HSE predicts that a nanosheet of Mo1 Se1 Te1 (remark: doubtful) has an electron affinity of 3.26 eV. r2SCAN+D3(BJ) predicts that a nanosheet of Ga2 Se1 Te1 has a lattice constant a of 3.916 Å, a mean distance to the nearest neighbour of 2.497 Å and a height between the outermost atoms of 4.844 Å. LDA predicts that a sheet of VPO3 (two layers, parallel, O over a deeper O) (remark: doubtful: the cells may be in different spin or electronic states, so their differences needn't come from the stated change) has a magnetic moment of 0.00 μB/atom. SevenNet-l3i5 (machine-learned potential) gives scandium indium gallium oxide (ScInGa2O6) [R3, no. 146] (superlattice, 1/1 stacking) a shear modulus (Hill average) of 65.99 GPa, a Young's modulus (Hill average) of 174.1 GPa, a highest zone-centre vibration of the computed cell of 607.6 cm⁻¹, a Poisson's ratio (Hill average) of 0.319, a longitudinal speed of sound in a polycrystal of 6.526 km/s and a transverse speed of sound in a polycrystal of 3.364 km/s. LDA+SOC gives a sheet of ZrSeTe (two layers, parallel, Se over Zr) a density of states within about 0.2 eV of the Fermi level of 0.272 states/eV per atom. GGA-PBE predicts that MnFeCo2Pt2Ni2 [Pmmm] (1 + 1 superlattice) has a density of states within about 0.4 eV of the Fermi level of 0.967 states/eV per atom, a spin polarisation near the Fermi level of -25.52 % and a largest spin moment on one atom of 3.357 μB. PET-MAD-S 1.6 (machine-learned potential) gives V2GaN [P63/mmc] (remark: doubtful: it relaxed to a cell whose proportions differ from the given one's by over 8%) a formation energy of -0.89 eV/atom. GGA-PBE gives V4Ga2PN [P-6m2] (2 + 2 superlattice) a density of 6.060 g/cm³, a mean distance to the nearest neighbour of 2.283 Å, a lattice constant a of 3.102 Å, a lattice constant c of 25.53 Å, a mean distance from N to its 6 nearest neighbours of 2.029 Å and a mean distance from P to its 6 nearest neighbours of 2.270 Å. r²SCAN predicts that strontium lanthanum palladium germanide (SrLaPd4Ge4) [Pmmn, no. 59] (superlattice, 2/2 stacking) has a formation energy of -0.81 eV/atom. GGA-PBE predicts that CoCu [P-3m1] has a formation energy of 0.06 eV/atom. PET-OMAD-S+D3(BJ) (machine-learned potential) gives Zn4TeSeS2 [P-4m2] (1 + 1 superlattice) a volume of 21.3 Å³/atom. SevenNet-l3i5 (machine-learned potential) predicts that F2 Nb1 O4 Ta1 [Pmmm, no. 47] (superlattice, 3/3 stacking) has a volume of 15.7 Å³/atom. PET-OMAD-S (machine-learned potential) gives Hg1 Se4 Si1 Zn1 [I-4, no. 82] a bulk modulus of 40 GPa. GGA-PBE predicts that barium strontium molybdenum oxide (BaSrMo2O6) [P4/mmm, no. 123] has a density of states within about 0.4 eV of the Fermi level of 0.382 states/eV per atom. GGA-PBE gives C2 Co3 Ni3 Zn2 [R-3m, no. 166] (superlattice, 2/2 stacking) a computed band gap of 0.00 eV. GFN1-xTB (tight binding) predicts that aluminum gallium phosphide (AlGaP2) [P-4m2, no. 115] (superlattice, 3/3 stacking) has a shear modulus (Hill average) of 37.72 GPa, a Young's modulus (Hill average) of 95.80 GPa, a Poisson's ratio (Hill average) of 0.270, a Vickers hardness (empirical estimate) of 5.696 GPa, a longitudinal speed of sound in a polycrystal of 6.314 km/s and a transverse speed of sound in a polycrystal of 3.545 km/s. rev-vdW-DF2 predicts that a nanosheet of MoTe2 (molybdenum ditelluride) (two monolayers stacked with a 180° twist, tellurium above molybdenum) has an electron affinity of 4.08 eV. HSE gives a nanosheet of Bi2Te3 (bismuth telluride) an ionization potential of 5.74 eV. r²SCAN predicts that a nanosheet of Bi1 Sc1 Se2 Te1 (two monolayers stacked with a 180° twist, tellurium above scandium) (remark: doubtful) has an electron affinity of 6.33 eV. r2SCAN+D3(BJ) gives a nanosheet of InS (indium monosulfide) an ionization potential of 6.70 eV. PET-MAD-S 1.6 (machine-learned potential) gives A15 Nb3Au a formation energy of -0.12 eV/atom. LDA gives Br1 P1 Zn2 [P3m1, no. 156] a computed band gap of 0.00 eV. r2SCAN+rVV10 predicts that a nanosheet of Br1 Hf2 I1 N2 (bilayer, 0° twist, I atop Br) (remark: doubtful) has an ionization potential of 5.61 eV. PBE+D3(BJ) predicts that a nanosheet of Sb1 Sc1 Se1 Te2 has a lattice constant a of 4.064 Å, a mean distance to the nearest neighbour of 2.877 Å and a height between the outermost atoms of 6.881 Å. r²SCAN predicts that TaCuS2 [P63mc] has a density of states within about 0.4 eV of the Fermi level of 0.044 states/eV per atom. r2SCAN+rVV10 predicts that Nb1 Se2 Te2 W1 [P3m1, no. 156] (remark: doubtful: it includes the strain energy of another functional's geometry) has a formation energy of -0.49 eV/atom. GGA-PBEsol predicts that iron nickel boride (FeNiB2) [Amm2, no. 38] has a magnetic moment of 0.23 μB/atom. GGA-PBE gives As2 Ga1 In2 Sb1 [P3m1, no. 156] a density of states within about 0.4 eV of the Fermi level of 0.075 states/eV per atom. GGA-PBE gives intermetallic SnNi3 [Pmmn, no. 59] (remark: doubtful: it includes the strain energy of another functional's geometry) a formation energy of -0.16 eV/atom. As measured, SnNi3 (LT, P63/mmc) has a formation enthalpy of -0.258 eV/atom (298 K, nominal composition Ni0.74Sn0.26, tin solution calorimetry). GGA-PBE gives As2 Nb2 P2 Ta1 V1 [Pmn21, no. 31] (superlattice, 2/2 stacking) a formation energy of -0.75 eV/atom. PET-MAD-S 1.6 (machine-learned potential) predicts that CuAu-ordered Ga2SbAs [P-4m2, no. 115] (superlattice, 1/1 stacking) has a volume of 25.8 Å³/atom. SevenNet-l3i5 (machine-learned potential) gives zirconium tungsten nitride (ZrWN2) [P-6m2, no. 187] (superlattice, 4/4 stacking) a volume of 11.5 Å³/atom.